Calculated properties

inward diffusion of N at the Mo(100) surface, 1.3 N atoms/nm², from its most stable site on the surface to that up to 2.15 Å deep / RPBE + harmonic transition-state theory on rescaled rev-vdW-DF2 geometries and vibrations (remark: the same calculation in rev-vdW-DF2 missed its lab check; run without spin, though it may be magnetic) / common logarithm of the first-order rate constant (s⁻¹) at 200 °C: -28.4 / common logarithm of the first-order rate constant (s⁻¹) at 300 °C: -21.3 / common logarithm of the first-order rate constant (s⁻¹) at 400 °C: -16.2
F diffusion into the Ni/Si-terminated NiSi(111) surface, axis setting b < a < c, 1.3 F atoms nm⁻², from the most stable adsorption site to that in the 0–2.15 Å depth window / r2SCAN+rVV10 + harmonic transition-state theory on rescaled rev-vdW-DF2 geometries and vibrations (remark: not checked against measurements; a whole plane shifted sideways, so it may depend on the slab's size; the saddle leads to a state with a displaced host atom) / common logarithm of the first-order rate constant (s⁻¹) at 200 °C: -28.9 / common logarithm of the first-order rate constant (s⁻¹) at 300 °C: -21.6 / common logarithm of the first-order rate constant (s⁻¹) at 400 °C: -16.5
outward diffusion of N at the Si/Ti-terminated Ti5Si3(0001) surface, the most weakly bound atom of an adsorbed layer of 4.2 N atoms/nm² (2 per cell), with the others left on the surface, from its most stable site up to 2.15 Å deep to that on the surface / RPBE + harmonic transition-state theory on rescaled rev-vdW-DF2 geometries and vibrations (remark: not checked against measurements; a whole plane shifted sideways, so it may depend on the slab's size; a lower route may have been missed; rough, as the saddle is mainly a motion of other atoms) / common logarithm of the first-order rate constant (s⁻¹) at 200 °C: -19.3 / common logarithm of the first-order rate constant (s⁻¹) at 300 °C: -13.7 / common logarithm of the first-order rate constant (s⁻¹) at 400 °C: -9.7
migration of the O atom from a deeper site toward the Si-terminated (011) surface of IrSi, axis convention b < a < c, 10.2 O atoms per nm² (8 per cell), most weakly bound atom from the most stable site within the top 2.15 Å below the surface to the most stable surface site, other atoms of the layer left on the surface / r2SCAN+rVV10 + harmonic transition-state theory on rescaled rev-vdW-DF2 geometries and vibrations (remark: not checked against measurements; the layer reconstructs the surface, and other reconstructions may be lower; a whole plane shifted sideways, so it may depend on the slab's size; the highest saddle may be that of a move along the surface; the saddle leads to a state with a displaced host atom) / common logarithm of the first-order rate constant (s⁻¹) at 200 °C: -5.7 / common logarithm of the first-order rate constant (s⁻¹) at 300 °C: -2.4 / common logarithm of the first-order rate constant (s⁻¹) at 400 °C: -0.1
amorphous SiOC (9 at.% C, no H, modeled as Si42C10O64), reaction Si-C + CH3OH → Si-OCH3 + H-C of one molecule with one Si-C bond, for cleavage of one typical Si–C bond of length 1.92 Å, Si center bound to 2 O and 2 C, departing C bound to 4 Si, angles at C of 100°, 110° and 113° to the bond / transition-state theory on r2SCAN+rVV10 (remark: not checked against measurements; the glass is a bond-switching model; may be several orders of magnitude too high; no tunnelling or back reaction) / log10 of the first-order rate constant in s⁻¹ at 25 °C for a molecule adjacent to the bond: -51.0 / log10 of the rate in s⁻¹, normalized per bond, at the equilibrium gas loading for 1 bar and 25 °C: -51.1
inward diffusion of C on Si/Ti-terminated TiSi2 (C54) (131), axes a < b < c, 1.4 C atoms/nm², from the most stable surface site to the most stable site at most 2.15 Å below the surface / BEEF-vdW + harmonic transition-state theory on rescaled rev-vdW-DF2 geometries and vibrations (remark: not checked against measurements; the highest saddle may be that of a move along the surface; rough, as the saddle is mainly a motion of other atoms; the saddle leads to a state with a displaced host atom) / common logarithm of the first-order rate constant (s⁻¹) at 200 °C: 6.1 / common logarithm of the first-order rate constant (s⁻¹) at 300 °C: 7.2 / common logarithm of the first-order rate constant (s⁻¹) at 400 °C: 8.1
GeS2 (amorphous), reaction Ge-S + H2 → Ge-H + H-S of one molecule with one Ge-S bond, attack on Ge bonded to 4 S, cleaving one typical 2.26 Å bond to S that bridges 2 Ge at 82° / transition-state theory on r2SCAN+rVV10 (remark: not checked against measurements; a learned potential made the glass; may be several orders of magnitude too high; no tunnelling or back reaction) / log10 of the first-order rate constant in s⁻¹ at 25 °C for a molecule adjacent to the bond: -19.5 / log10 of the rate in s⁻¹, normalized per bond, at the equilibrium gas loading for 1 bar and 25 °C: -28.6
out-diffusion of carbon at the Al-terminated (001) surface of θ-CuAl2, C areal density 1.4 nm⁻², from the energetically preferred site 2.15–5 Å below the surface to that in the top 2.15 Å / BEEF-vdW + harmonic transition-state theory on rescaled rev-vdW-DF2 geometries and vibrations (remark: not checked against measurements) / common logarithm of the first-order rate constant (s⁻¹) at 200 °C: 7.5 / common logarithm of the first-order rate constant (s⁻¹) at 300 °C: 8.5 / common logarithm of the first-order rate constant (s⁻¹) at 400 °C: 9.1
F diffusion into the Pd(111) surface, the most weakly bound atom of an adsorbed layer of 5.0 F atoms/nm² (3 per cell), with the others left on the surface, from its most stable site on the surface to that 2.15 to 4.3 Å deep / RPBE + harmonic transition-state theory on rescaled rev-vdW-DF2 geometries and vibrations (remark: not checked against measurements; the saddle leads to a state with a displaced host atom) / common logarithm of the first-order rate constant (s⁻¹) at 200 °C: -18.6 / common logarithm of the first-order rate constant (s⁻¹) at 300 °C: -13.2 / common logarithm of the first-order rate constant (s⁻¹) at 400 °C: -9.4